## rhombohedral Cd3ZnSTe3 in R3m, No. 160, -1.5% biaxial strain in the (11-20) plane
PET-OMat-S+D3(BJ) (machine-learned potential) results
energy relative to the unstrained structure: 3.060 meV atom⁻¹
mean in-plane stress σ_∥ (positive = tensile): -1.085 GPa

## GeSi7 in P-43m, +2.4% uniaxial strain along [111], other dimensions held
DFT-r2SCAN results
energy relative to the unstrained structure: 7.124 meV atom⁻¹
uniaxial normal stress (compression negative): 4.626 GPa

## monoclinic TiTa4Mo in C2/m, No. 12, -1.5% uniaxial strain along [100]
PET-OMat-S (machine-learned potential) results
energy relative to the unstrained structure: 1.825 meV atom⁻¹
uniaxial normal stress (compression negative): -2.213 GPa

## cubic MgY3N in Pm-3m, No. 221, -1.5% biaxial strain in the (001) plane
optB86b-vdW results
energy relative to the unstrained structure: 5.246 meV atom⁻¹
mean in-plane stress σ_∥ (positive = tensile): -2.495 GPa

## full-Heusler TiCo2Ge, +2% biaxial strain in the (110) plane
PET-OMat-S (machine-learned potential) results
energy relative to the unstrained structure: 9.508 meV atom⁻¹
mean in-plane stress σ_∥ (positive = tensile): 5.848 GPa

## trigonal SrOs2O6 in P-31m, No. 162, +0.5% biaxial strain in the (0001) plane
DFT (LDA) results
energy relative to the unstrained structure: 0.602 meV atom⁻¹
mean in-plane stress σ_∥ (positive = tensile): 1.393 GPa

## Cu3Ni3Sn2 in Fmmm, +3% biaxial strain in the (100) plane
PET-OMat-S (machine-learned potential) results
energy relative to the unstrained structure: 7.234 meV atom⁻¹
mean in-plane stress σ_∥ (positive = tensile): 2.818 GPa

## WZnAl2 in I-4m2, -1% biaxial strain in the (001) plane
DFT-HSE06 results
energy relative to the unstrained structure: 3.573 meV atom⁻¹
mean in-plane stress σ_∥ (positive = tensile): -4.007 GPa

## trigonal Ga4NP2Sb in P3m1, No. 156, +1% uniaxial strain along [1-100]
MACE-MPA-0 (machine-learned potential) results
energy relative to the unstrained structure: 0.264 meV atom⁻¹
uniaxial normal stress (compression negative): 0.396 GPa

## orthorhombic silicon carbide in I212121, No. 24, +1% biaxial strain in the (001) plane
Tersoff (force field) results
remark: doubtful: it relaxed to a cell whose proportions differ from the given one's by over 8%
energy relative to the unstrained structure: 2.397 meV atom⁻¹
mean in-plane stress σ_∥ (positive = tensile): 3.398 GPa

## tetragonal InGa2P3 in I-4m2, No. 119, +1.2% biaxial strain in the (001) plane
PET-OMat-S (machine-learned potential) results
energy relative to the unstrained structure: 2.102 meV atom⁻¹
mean in-plane stress σ_∥ (positive = tensile): 1.223 GPa

## orthorhombic Cd3Zn2Se2Te3 in Imm2, No. 44, -2% biaxial strain in the (010) plane
DFT (LDA) results
energy relative to the unstrained structure: 6.115 meV atom⁻¹
mean in-plane stress σ_∥ (positive = tensile): -1.716 GPa